Calculated properties

According to Boltzmann equation in r2SCAN, with Sc's mass set to 164.9, Sc6NpO12 in R-3 (temperature: 300, grain: 50, mass of: Sc, mass: 164.9) has a mean phonon Γ/ω at 300 K (r2SCAN BTE, atomic mass of one species altered) of 2.34 %, a coherence fraction κC/(κP + κC) at 300 K from r2SCAN BTE calculations with one element's mass modified of 10.06 %, a four-phonon scattering fraction for heat-carrying modes at 300 K from the Boltzmann transport equation with r2SCAN and an altered atomic mass for one element of 4.9 % and a mean free path Λ50 at which the normalized cumulative κ_lat reaches 0.5 (r²SCAN BTE, one element's mass modified, T = 300 K) of 63.2 nm.